1. adsorbed acetylacetonate decomposing to CH₃CCHC(CH₃)O* + O* on an Al/Ni-terminated NiAl(110) slab, acac: acetylacetonate: rev-vdW-DF2 (remark: this method missed its lab check) transition-state energy relative to the adsorbed reactant 0.59 eV
2. CH₃CCH₂ on the (110) surface of tungsten: r2SCAN+rVV10//rev-vdW-DF2 (remark: the same calculation in rev-vdW-DF2 missed its lab check) formation energy ΔE_f with respect to gaseous CH₄ and H₂ 1.08 eV
3. CH₄* → CH₃* + H* on the Al-terminated Al₃Ti(110) surface: harmonic transition-state theory on rev-vdW-DF2 (remark: this method missed its lab check on barriers) 200 °C forward rate constant, log10(k/s⁻¹) -5.2, 300 °C forward rate constant, log10(k/s⁻¹) -2.4, 400 °C forward rate constant, log10(k/s⁻¹) -0.4, log10 of the backward rate constant in site⁻¹ s⁻¹ at 300 °C and unit coverages 2.8, log10 of the reaction probability per gas-surface collision at 300 °C -14.0
4. InGaZnO₄ with an amorphous structure, O atom (bonded to 1 In and 2 Ga; 3.35 Å from the defect) at interstitial H (charge +1; as a hydroxyl; nearest metals Ga at 2.4 Å, Ga at 2.5 Å, In at 2.5 Å, In at 2.6 Å and Zn at 3.3 Å): DFT (r2SCAN) (remark: not checked against measurements; a learned potential made the glass; without the cell's charged background, about 0.2 eV higher per unit of positive charge; with the core hole its sign may differ) initial-state O 1s binding energy relative to the average for oxygen in the defect-free film 0.14 eV, initial-state O 1s core-level binding energy shift relative to the same atom in the defect-free structure 0.28 eV
5. amorphous Al2O3 with 7.2 F per nm², surface O atom (bonded to Mo of the adsorbate; 1.6 Å above the adsorbate-free surface's top heavy atom) beside reacted MoF6 (turned into F6MoO (with O from the slab, on Al)), coverage 0.90 per nm²: r2SCAN on r2SCAN+rVV10 geometries (remark: one small patch, and a learned potential made the glass; the surface is metastable, as it has a lower form; other products may be lower; less sure, as electrons probably drifted into a level that the hole pulls down) Bader charge of O with the core hole (hole charge included) -0.39 e
6. loss of Cl⁻ from SnCl(NH₂) on gas-phase electron attachment to leave neutral Sn(NH₂): B2GP-PLYP-D3(BJ)//ωB97X-D3(BJ) (remark: not checked against measurements) thermochemical threshold E_th(0 K) 0.57 eV
7. Si(111) with a full layer of F, one on each top Si atom, etch step (*Si)3Si• + CH2F2(g) → (*Si)3SiF + CH2F(g) (the dangling bond taking F from CH2F2), 1.15 nm² cell: HSE06-D3(BJ)//r2SCAN+rVV10 with a CCSD(T) cluster correction (remark: not checked against measurements) adsorption energy of the unreacted molecule (negative = exothermic) -0.21 eV, energy of reaction between the separated reactants and the separated products -0.50 eV, final-state energy before desorption, relative to the separated reactants -0.59 eV, energy of the desorbed gaseous product relative to its adsorbed state 0.09 eV
8. substitutional Si on the Ni sublattice at the Σ5 (210)/[001] STGB in fluorite NiSi₂, one antisite atom per 1.30 nm²: RPBE (remark: not checked against measurements) min E_seg vs. substitutional solute in bulk NiSi₂ (E_seg < 0: segregation favored) -1.27 eV